DFT (r2SCAN) run on NiGe2 (Cmce), (221) surface plane, no spin finished: surface energy γ = 0.89 J/m^2
r2SCAN+rVV10 run on Zr2S (Pnma), (801) surface plane finished: surface energy γ = 1.76 J/m^2
DFT (r2SCAN) run on Al5Cr2V5O18 (P-1), (001) surface plane finished: ΔE_ads of undissociated H2 at the r²SCAN level = -0.34 eV
DFT (r2SCAN) run on LaNiO3 (Pbcm) finished: formation energy per atom = -2.35 eV per atom
hybrid DFT (HSE06) run on Cd2RuCl6 (C2/m) finished: calculated direct gap Eg^dir = 3.16 eV
DFT (r2SCAN) run on Na3LiMo6Se8 (P-1), (001) surface plane (remark: may be polar) finished: surface energy γ = 0.50 J/m^2
r2SCAN+U run on Na2CrO4 (R-3) finished: magnetic moment per atom = 0.00 μB per atom
DFT (r2SCAN) run on NaHf2V2Ge2O (P4/nmm) finished: compression modulus = 111 GPa
DFT (r2SCAN) run on K7Cu6Au22 (C2/m) finished: compression modulus = 57 GPa
r2SCAN+U run on Ti5O6 (Cm), (010) surface plane, on: cation finished: CO adsorption energy at a metal or metalloid cation site = -2.44 eV, H2O adsorption energy at a metal or metalloid cation site = -1.28 eV, cation-site adsorption energy of CO relative to that of H2O = -1.16 eV
HSEsol run on ZnBe4O5 (Cmc21) finished: calculated direct gap Eg^dir = 6.77 eV, crystallographic density Dx = 4.01 g/cm3, ΔE vs. competing phases = 43 meV/atom
hybrid DFT (HSE06) run on Sr2CuSIF2 (P4/nmm) finished: calculated direct gap Eg^dir = 3.02 eV, calculated Eg (with SOC) = 3.00 eV
PBE0 run on Ca24Mg7AuO32 (C2/m) finished: calculated electronic band gap = 3.00 eV
DFT (r2SCAN) run on ZrWGe4 (P6422) finished: crystallographic density Dx = 9.54 g/cm3, ΔE vs. competing phases = 159 meV/atom, cohesive energy of the solid = 5.02 eV per atom, DOS at EF = 0.42 per eV per atom
r2SCAN+U+rVV10 run on TlGd2CuO4 (P-3m1) finished: largest site-resolved magnetic moment = 6.85 μB, saturation magnetic polarisation Js = 0.00 T, energy by which FM order is favored over the best competing order = -5 meV per magnetic atom
DFT (r2SCAN) run on BeIn2S4 (I-4), (101) surface plane (remark: may be polar) finished: surface energy γ = 0.53 J/m^2
DFT (r2SCAN) run on Sc3AlO6 (R-3), neutral O-site vacancy finished: vacancy-induced change in total magnetic moment = 0.00 μB
r2SCAN+rVV10 run on TiS2 (R-3m), (0001) surface plane finished: IP = 6.08 eV
r2SCAN+rVV10 run on Nb6I13F (Cmc21) finished: shear elastic modulus = 11 GPa, Young's modulus E = 27 GPa
DFT (r2SCAN) run on Na8CdSb2O10 (P-1) finished: shear elastic modulus = 44 GPa, Young's modulus E = 111 GPa
r2SCAN+rVV10 run on CsBiO2 (C2/c) finished: crystallographic density Dx = 6.63 g/cm3, ΔE vs. competing phases = -12 meV/atom, cohesive energy of the solid = 3.76 eV per atom
DFT (r2SCAN) run on Ti3Cu4Sn4 (I-42m), (001) surface (remark: may be polar) finished: surface energy γ = 1.35 J/m^2
DFT (r2SCAN) run on Zr2Ge3 (Pmmn) finished: shear elastic modulus = 76 GPa, Young's modulus E = 190 GPa
DFT (r2SCAN) run on Ta2Re3Si (P63/mmc) finished: magnetic moment per atom = 0.00 μB per atom